1. Si2O3Te (space group Ima2): r²SCAN enthalpy of formation -2.2 eV per atom
2. KTaCl6 (space group R-3): r²SCAN+rVV10 shear modulus G 5.5 GPa, Young's modulus E 14.7 GPa
3. WPdAu (space group Pnma): r²SCAN enthalpy of formation 0.2 eV per atom
4. SiAsH (space group P3m1): r²SCAN magnetization M 0.0 Bohr magnetons per atom
5. Rb2U3O8(IO3)4 (space group P-1): r²SCAN theoretical band gap E_g 2.4 eV
6. LuBiTe (space group P4/nmm): r²SCAN, from the optical spectrum free-carrier plasma frequency ω_p 4.72 eV
7. LiCaAg (space group Pnma), wavelength: 350, thickness: 10: PBEsol, for the best-conducting or the mean polarisation energy of the lowest-lying plasmon mode for the most conducting or the mean polarization 4.54 eV
8. LaTiTaO6 (space group Cm): r²SCAN, of the electrons alone, at long wavelengths birefringence Δn 0.142, refractive index 2.101
9. InTeI (space group Pmn2_1): r²SCAN+rVV10 theoretical band gap E_g 1.9 eV
10. LiCu2Si (space group Fm-3m): r²SCAN ρ 5.81 g/cc, E_hull (compound itself excluded from the hull) 10 meV atom⁻¹, crystal binding energy relative to isolated atoms 3.72 eV per atom, N(E_F) 0.22 per eV per atom
11. Tc2CH (space group P6_3/mmc): a learned potential, which relaxed it where DFT didn't MLIP equilibrium volume V_0 8.80 Å3/atom, MLFF formation energy at the MLFF-optimized geometry -0.022 eV per atom, E_hull (ML potential only, no DFT relaxation) 105 meV atom⁻¹
12. Ta3Cr2NiSi3 (space group Amm2): PBE V/N 14 Å3/atom
13. ordered K1.5Na0.5AuAs (space group P2_1/m): r²SCAN+rVV10 ε(0) 13
14. NaSrP (space group P4/nmm): r²SCAN+rVV10 enthalpy of formation -1.0 eV per atom
15. K2NaCu3As2 (space group R3m), gap: HSE06, wavelength: 589, thickness: 500: r²SCAN with independent particles and HSE06's gap, where absorption reaches 1 per μm (remark: by direct transitions alone, 0.07 eV above the indirect gap) optical absorption edge taken at α = 1 μm⁻¹ 1.76 eV
16. CaSi2 (space group P63/mmc): r²SCAN+rVV10 magnetization M 0.0 Bohr magnetons per atom